With r2SCAN+rVV10, we obtain for the clean Ni(100) surface after uptake of 4.2 N atoms/nm² (surface area of 0.96 nm² per cell) (remark: from a provisional projection; its electronic state is in doubt) an ICOHP_avg,before of retained Ni–Ni back bonds for surface Ni that ends up bonded to 1 added N of -1.15 eV and an average back-bond ICOHP to Ni after surface modification (unbroken bonds, surface Ni with 1 added N) of -0.98 eV. Calculations on initially unpassivated NiAl(110) with chlorine adsorbed to an areal density of 8.7 atoms/nm² (surface area of 0.92 nm² per cell) with r2SCAN+rVV10 (remark: from a provisional projection) yield a mean ICOHP of the intact Al–Ni back bonds before modification, for surface Al bonded to 2 Cl of the added atoms of -1.42 eV and a mean ICOHP of the intact Al–Ni back bonds after modification, for surface Al bonded to 2 added Cl of -1.31 eV.